First-principles data

We ran PET-OMAD-S (machine-learned potential) on monoclinic InSc2YN4 [P2/m] (+3.6% biaxial (001) strain at constant perpendicular cell length) and found that its energy relative to the unstrained structure is 40.56 meV per atom and its average in-plane stress (tensile positive) is 13.69 GPa.

When a 2D sheet of germanium monosulfide (both in-plane lattice constants changed by +1.5%) is calculated with PBE (remark: doubtful: it relaxed to a cell whose proportions differ from the given one's by over 8%), the energy relative to the unstrained structure is 2.432 meV per atom and the mean in-plane stress (σxx + σyy)/2 (negative in compression) is 0.636 N/m.

When orthorhombic MoTi [Cmmm] (under uniaxial strain of -0.5% in the [010] direction) is calculated with SevenNet-l3i5 (machine-learned potential), the energy relative to the unstrained structure is 0.165 meV per atom and the σ (uniaxial, tension positive) is -0.659 GPa.

When monoclinic Ga3LuO6 [Cm] (+1.2% biaxial strain parallel to (010)) is calculated with PBE, the energy relative to the unstrained structure is 2.708 meV per atom and the average in-plane stress (tensile positive) is 3.225 GPa.

When monoclinic GeSi2N4 [Pm] (ε = +1.6% along [001], all other strain components zero) is calculated with SevenNet-0+D3(BJ) (machine-learned potential), the energy relative to the unstrained structure is 3.080 meV per atom and the σ (uniaxial, tension positive) is 5.536 GPa.

We ran LDA on PbBr2 [Cmce] (+2% biaxial strain in the (001) plane) and found that its energy relative to the unstrained structure is 2.583 meV per atom and its average in-plane stress (tensile positive) is 0.613 GPa.

When monoclinic Ti3WO8 [C2/m] (-1% biaxial strain parallel to (001)) is calculated with PBEsol (remark: doubtful), the energy relative to the unstrained structure is 2.132 meV per atom and the average in-plane stress (tensile positive) is -2.818 GPa.

When tetragonal GaCoMn2N [P4/mmm] (+4.5% shear, axes [100] and [001]) is calculated with PET-OMat-S (machine-learned potential), the energy relative to the unstrained structure is 4.888 meV per atom and the shearing stress is 3.184 GPa.

We ran PBEsol on cubic ordered Sc0.25In0.75N [Pm-3m] (-4.5% biaxial (001) strain at constant perpendicular cell length) and found that its energy relative to the unstrained structure is 81.03 meV per atom and its average in-plane stress (tensile positive) is -26.54 GPa.

We ran MEAM (force field) on monoclinic NiFe2Mn [C2/m] (-1% biaxial strain parallel to (001)) and found that its energy relative to the unstrained structure is 1.461 meV per atom and its average in-plane stress (tensile positive) is -2.037 GPa.

We ran PBE on rhombohedral ZnCd4Se4Te [R3m] (under uniaxial strain of +1% in the [0001] direction) and found that its energy relative to the unstrained structure is 0.477 meV per atom and its σ (uniaxial, tension positive) is 0.585 GPa.

We ran PET-OMat-S (machine-learned potential) on orthorhombic Sn2NiPd [Pmc2_1] (under uniaxial strain of +1.5% in the [010] direction) and found that its energy relative to the unstrained structure is 0.577 meV per atom and its σ (uniaxial, tension positive) is 0.644 GPa.

When rhombohedral ordered KCl0.5Br0.5 [R-3m] (-0.8% biaxial strain parallel to (0001)) is calculated with MACE-MPA-0 (machine-learned potential), the energy relative to the unstrained structure is 0.378 meV per atom and the average in-plane stress (tensile positive) is -0.215 GPa.

We ran CHGNet 0.3.0 (machine-learned potential) on ZrVN2 [P4/mmm] (+2.25% uniaxial strain along [110]) and found that its energy relative to the unstrained structure is 3.279 meV per atom and its σ (uniaxial, tension positive) is 3.971 GPa.

When trigonal PbSi5C3Ge3 [P3m1] (under uniaxial strain of +1.5% in the [1-100] direction) is calculated with MACE-MPA-0 (machine-learned potential), the energy relative to the unstrained structure is 1.126 meV per atom and the σ (uniaxial, tension positive) is 1.414 GPa.

When rutile GeO2 [P42/mnm] (+2.25% shear strain between [100] and [001]) is calculated with rigid-ion Morse (force field), the energy relative to the unstrained structure is 2.509 meV per atom and the shearing stress is 3.798 GPa.

When tetragonal CoMnSr2O6 [P4/mmm] (under uniaxial strain of -3% in the [110] direction) is calculated with SevenNet-l3i5 (machine-learned potential), the energy relative to the unstrained structure is -4.967 meV per atom and the σ (uniaxial, tension positive) is -0.744 GPa.

When rhombohedral HfSiC2 [R3m] (+0.75% biaxial strain parallel to (0001)) is calculated with PBE, the energy relative to the unstrained structure is 1.486 meV per atom and the average in-plane stress (tensile positive) is 2.359 GPa.

We ran SevenNet-l3i5 (machine-learned potential) on siderite (iron carbonate) (-0.8% biaxial strain parallel to (0001)) and found that its energy relative to the unstrained structure is 0.933 meV per atom and its average in-plane stress (tensile positive) is -1.841 GPa.

We ran PBEsol on monoclinic ordered Si0.5Ge0.5 [Cm] (+2.4% biaxial strain parallel to (001)) (remark: doubtful) and found that its energy relative to the unstrained structure is 12.32 meV per atom.

When vanadium dioxide(B) (+1.6% biaxial (001) strain at constant perpendicular cell length) is calculated with PET-OMat-S (machine-learned potential), the energy relative to the unstrained structure is 6.621 meV per atom and the average in-plane stress (tensile positive) is 5.176 GPa.

When hexagonal Li3P [P63/mmc] (+1% biaxial strain in the (11-20) plane) is calculated with PBEsol, the energy relative to the unstrained structure is 0.890 meV per atom and the average in-plane stress (tensile positive) is 0.986 GPa.

We ran PBEsol+D3 on cubic perovskite lead metagermanate (ε = +2% along [001], all other strain components zero) and found that its energy relative to the unstrained structure is 3.835 meV per atom and its σ (uniaxial, tension positive) is 5.628 GPa.

When hexagonal MoNbTe4 [P-6m2] (ε = -4.5% along [11-20], all other strain components zero) is calculated with rVV10 (remark: doubtful), the energy relative to the unstrained structure is 19.39 meV per atom.